Simulation summary

PBEsol + defect scattering theory run on CuAl (C2/m), rearranged defect that started as H on the Al site, started at Al 4i, first neighbor Cu at 2.50 Å, monoclinic angle 125° (remark: not checked against measurements; a host atom left its site as it relaxed) finished: residual resistivity in the dilute limit (averaged over directions) = 6.65 μΩ cm per at.%